CaCo2O4 in Pnma, (101) surface, no spin by DFT-r2SCAN => surface energy γ 2.09 J/m^2
Ca2Pt4Zn3 in Cmce, (132) surface by DFT-r2SCAN => surface energy γ 1.32 J/m^2